DFT results

## PbSn₂Te₃ (P3̄m1)
r2SCAN+rVV10 results
computed direct gap E_g^dir: 0.35 eV

## ZnSiBiSb (R3m), (101̄7) surface plane
r2SCAN+rVV10 results
E_surf: 0.49 J/m^2

## Ca3PbFe12Ti16O48 (R3)
r2SCAN+U results
K_0: 207 GPa

## Y₁₂Co₅Hg (Immm)
r2SCAN results
Wulff shape elongation: 1
ECS flatness: 1.1
percentage area of the main crystallographic form in the equilibrium habit: 17 %
average surface energy γ_avg of the Wulff particle: 1.128 J/m^2
energy of formation for a particle 5 nanometres in size: 0.075 eV atom⁻¹
equilibrium crystal shape (ECS) sphericity Ψ: 0.96

## MgHg₁₂Cd₁₁O₂₄ (C2/m), (332̄) surface plane
r2SCAN results
E_surf: 0.42 J/m^2

## MgIn2Te4 (I-4)
HSE06+D3 results
computed direct gap E_g^dir: 2.06 eV
computed band gap with SOC: 1.75 eV
mass per unit volume: 5.45 g/cm³
decomposition energy (negative if stable): 3 meV/atom
measured: MgIn2Te4 (β-Cu2HgI4 type, I-42m): density 5.39 g/cm³

## Zr₃NiB₃ (Cmcm), (011) surface plane, no spin
r2SCAN results
E_surf: 2.34 J/m^2

## Mo₃B₂ (P4/mbm), (001) surface plane, slab: large
RPBE results
DFT-RPBE adsorption energy E_ads of C: 0.43 eV
DFT-RPBE adsorption energy E_ads of O: -1.52 eV
DFT-RPBE ΔΔE_ads(C − O): 1.95 eV

## cubic Y2O3 (Ia-3)
r2SCAN results
hole polaron level above the VBM: 1.51 eV
self-trapping energy of the hole polaron: 0.51 eV
energy level above the VBM of a hole self-trapped on O: 1.51 eV

## Pr₂Ni₃Ga (Imm2)
r2SCAN results
atomic volume: 19.5 Å3/atom

## Mo₂₄Si₇P (Im3̄)
r2SCAN results
K_0: 265 GPa

## NaInSn₂ (P2₁2₁2₁)
r2SCAN+rVV10 results
formation energy from the elements: -0.21 eV atom⁻¹